Simulation summary

crystal, space group, case, theory, remark, result
CaZrF6 (calcium zirconium fluoride), Fm-3m, cell parameters taken from CaTiF6, HSE06, -, mean distance to the closest neighbouring atom 1.997 Å; Zr-site bond length averaged over the 6 nearest neighbours 1.975 Å
Zn2As2O7, C2/m, -, PBEsol, doubtful, "mean distance to the closest neighbouring atom 1.754 Å; unit-cell parameter a 6.568 Å; cell parameter along the b axis 8.497 Å; ∠(a, c) of the conventional cell 103.6 °"
Cs2Au2HfSe3S, P1, cell parameters taken from Cs2Ag2HfSe3S, r²SCAN, -, mean distance to the closest neighbouring atom 2.763 Å; Au-site bond length averaged over the 4 nearest neighbours 2.667 Å
SiSe2, Fdd2, cell parameters taken from GeSe2, r²SCAN, -, mean distance to the closest neighbouring atom 2.300 Å; Si-site bond length averaged over the 4 nearest neighbours 2.306 Å
ordered TiMoSe2.5Te1.5, P3m1, cell parameters taken from W2Mo2Se5Te3, r2SCAN+rVV10, -, mean distance to the closest neighbouring atom 2.578 Å; Ti-site bond length averaged over the 6 nearest neighbours 2.632 Å
PbGeAs2, I-42d, cell parameters taken from CdGeAs2, PBEsol, -, mean distance to the closest neighbouring atom 2.447 Å; Pb-site bond length averaged over the 4 nearest neighbours 2.750 Å
ordered RbSrAs0.5Sb0.5, P4mm, cell parameters taken from Rb2Ca2AsSb, HSE06, -, mean distance to the closest neighbouring atom 3.225 Å; Sr-site bond length averaged over the 4 nearest neighbours 3.158 Å
Ag4Cd intermetallic, Immm, cell parameters taken from Ag4Zn, r²SCAN, -, mean distance to the closest neighbouring atom 2.851 Å; Cd-site bond length averaged over the 12 nearest neighbours 2.878 Å
Ag2CuSn, P2/m, on the lattice of Ag2CuAl, PBEsol, -, mean distance to the closest neighbouring atom 2.734 Å; Sn-site bond length averaged over the 12 nearest neighbours 2.770 Å
rutile GeO2, P42/mnm, +4.5% shear strain between [001] and [110], r²SCAN, -, mean distance to the closest neighbouring atom 1.862 Å; minimum distance from Ge to its nearest neighbors 1.846 Å; longest Ge bond length in the first coordination shell 1.910 Å
AuPd intermetallic, P-6m2, cell parameters taken from PtPd, r²SCAN, -, mean distance to the closest neighbouring atom 2.738 Å; Au-site bond length averaged over the 12 nearest neighbours 2.782 Å
Ga2AlPSb2, I-4m2, cell parameters taken from Ga2AlAsSb2, PBEsol, -, mean distance to the closest neighbouring atom 2.734 Å; P-site bond length averaged over the 6 nearest neighbours 2.787 Å